Computed values

Calculations on the BC adsorbate on the Al/Ir-terminated IrAl(110) facet with rev-vdW-DF2 yield a minimum adsorbate–surface B–Ir distance of 2.00 angstrom, a minimum adsorbate–surface B–Al distance of 2.23 angstrom, a minimum adsorbate–surface C–Ir distance of 1.96 angstrom, a minimum adsorbate–surface C–Al distance of 2.14 angstrom and a r(B–C) within the adsorbate of 1.43 angstrom.